First-principles data

Task: estimate the PBEsol result for rhombohedral Ga₄AsBi₃ [R3m].
Answer: electronic density of states near the Fermi level (within about 0.2 eV) 0.113 states/eV per atom

Task: estimate the r²SCAN+D3(BJ) result for monoclinic ScBrI₂ [Cm].
Answer: lowest Γ-point phonon frequency excluding acoustic modes (imaginary reported as negative) 29.91 1/cm

Q: What does LDA give for rhombohedral Zn₃Al [R3̄m] (remark: doubtful)?
A: The electronic density of states near the Fermi level (within about 0.2 eV) is 0.263 states/eV per atom and the mean carrier speed at the Fermi energy is 11.85 10⁵ m/s.

Q: What does rigid-ion Morse (force field) give for monoclinic CaAl₂O₄ [P2₁/m]?
A: The lowest Γ-point phonon frequency excluding acoustic modes (imaginary reported as negative) is 171.5 1/cm.

Q: What does r²SCAN give for tetragonal ZrGeO₄ [I4₁/amd] ((001)-plane biaxial strain: -0.5%)?
A: The lowest Γ-point phonon frequency excluding acoustic modes (imaginary reported as negative) is 102.5 1/cm, the lattice thermal conductivity (κxx + κyy + κzz)/3 at 300 K is 14.04 W/m-K, the κ_lat ⊥ c at 300 K is 13.39 W/m-K, the lattice contribution to the c-axis thermal conductivity at 300 K is 15.34 W/m-K and the Tr(κL)/3 at 300 K with zero isotopic mass variance is 14.27 W/m-K.

Task: estimate the PBEsol result for MnF3 [Pm-3m].
Answer: maximum zone-centre vibrational frequency of the computational cell 511.8 1/cm and highest spin moment of any atom 3.453 μB
Experiment gives MnF3 (monoclinic, C2/c) an ordered moment of 4 μB (for Mn, neutron diffraction).

Task: estimate the PBEsol result for orthorhombic BaPbLu₄O₈ [Amm2] ((001)-plane biaxial strain: +1.5%).
Answer: lowest Γ-point phonon frequency excluding acoustic modes (imaginary reported as negative) 17.41 1/cm, mean electronic dielectric constant ε∞ 4.993 and n∞ (orientational average) 2.235

Q: What does HSE06 give for cubic FeSi [Pm3̄m] (under 6 GPa)?
A: The mean atomic volume is 10 Å³ per atom.

Q: What does PBEsol give for rhombohedral Ba₄SrTe₅ [R3̄m]?
A: The ε(0) is 13.

Task: estimate the HSE06 result for AlGaSb2 [P-4m2].
Answer: calculated band gap 1.1 eV

Q: What does PBEsol give for BaPdZn2 [R-3m] (+2.4% biaxial strain in the (0001) plane) (remark: without LO-TO splitting)?
A: The ω_max(Γ) is 157 1/cm.

Task: estimate the MS2 result for rhombohedral In₄AlAsSb₄ [R3m] (remark: doubtful: it includes the strain energy of another functional's geometry).
Answer: formation enthalpy -0.1 eV per atom

Task: estimate the HSE06 result for Co2HfSi2 [I4/mmm] (+3.6% shear strain between [100] and [001]).
Answer: lowest Γ-point phonon frequency excluding acoustic modes (imaginary reported as negative) 131.9 1/cm

Task: estimate the r²SCAN result for K2HgSiSe4 [I-42m] (+2.4% uniaxial strain along [001], other dimensions held).
Answer: lowest Γ-point phonon frequency excluding acoustic modes (imaginary reported as negative) 32.72 1/cm, mean electronic dielectric constant ε∞ 5.171, n∞ (orientational average) 2.274 and birefringence Δn (ne − no) 0.478

Q: What does SevenNet-0 (machine-learned potential) give for orthorhombic Mg₃Se₂Te [Imm2]?
A: The mean atomic volume is 29 Å³ per atom.

Q: What does r²SCAN give for tetragonal LaBiAl₂O₆ [I4mm]?
A: The density ρ is 7.540 g/cm3, the mean nearest-neighbour (NN) spacing is 1.999 Å, the unit-cell parameter a is 5.337 Å, the cell length c is 7.698 Å, the mean bond length at the Bi site for 4-fold coordination is 2.352 Å and the mean bond length at the La site for 4-fold coordination is 2.619 Å.

Q: What does HSE06 give for antiperovskite Mn₃PtN (remark: not the ground state)?
A: The lowest Γ-point phonon frequency excluding acoustic modes (imaginary reported as negative) is 114.1 1/cm.

Q: What does PBEsol give for orthorhombic RbPS₃ [Immm]?
A: The calculated band gap is 1.6 eV.

Q: What does PBEsol give for orthorhombic La₂PtSi₃ [Pmm2]?
A: The maximum zone-centre vibrational frequency of the computational cell is 409.7 1/cm.

Q: What does r²SCAN give for monoclinic In₂HfBr₂I₄ [C2/m]?
A: The hole effective mass (harmonic mean over directions) is 0.759 mₑ.

Q: What does LC-ωPBE give for KPbIrH6 [F-43m]?
A: The lowest Γ-point phonon frequency excluding acoustic modes (imaginary reported as negative) is 45.80 1/cm.

Task: estimate the HSE06 result for hexagonal La₂GaZn₂Ge [P6̄m2].
Answer: calculated band gap 0.0 eV

Task: estimate the PBEsol result for tetragonal Nb₃Mo₃N₄ [P4mm].
Answer: mean atomic volume 11 Å³ per atom

Q: What does r²SCAN+rVV10 give for Zr3Co4Ge4 [Immm]?
A: The formation enthalpy is -0.6 eV per atom.